Calculated properties

| Crystal | System | Functional | Cl–Sb nearest-neighbour bond length for charge -1 [angstrom] |
|---|---|---|---|
| orthorhombic Sb2Se3 | chlorine interstitial | DD-RSH-CAM | 2.82 |